Computed values

Be2V2O7 in C2/c
functional: r²SCAN
electron mass (at 23° from the normal to the bc plane): 5.8 m_e
electron mass (at 7° from [10−1]): 8.9 m_e
electron mass (along b): 23 m_e

KGaF4 in Cmcm
functional: r²SCAN
electron mass (along a): 0.53 m_e
electron mass (along c): 0.56 m_e
electron mass (along b): 0.72 m_e

Li2ThTe3 in C2/m
functional: r2SCAN+rVV10
electron mass (at 2° from [101]): 0.43 m_e
electron mass (along b): 0.49 m_e
electron mass (at 3° from [10−1]): 1.3 m_e

Gd2H4Se in R-3m
functional: r²SCAN
electron mass (in the ab plane): 1.9 m_e
electron mass (along c): 1.7 m_e

NaInSiF6 in P312
functional: r²SCAN
electron mass (in the ab plane): 0.85 m_e
electron mass (along c): 1.4 m_e

TlSbF6 in R-3m
functional: r²SCAN
electron mass (in the ab plane): 0.88 m_e
electron mass (along c): 1.3 m_e

ordered Sr0.5Ca1.5Si in Pmc2_1
functional: r²SCAN
electron mass (along a): 0.13 m_e
electron mass (along b): 0.64 m_e
electron mass (along c): 0.71 m_e

Nd2Ta2O7Cl2 in C2/m
functional: r²SCAN
electron mass (along b): 1.3 m_e
electron mass (at 4° from c): 7.6 m_e
electron mass (at 4° from the normal to the bc plane): 24 m_e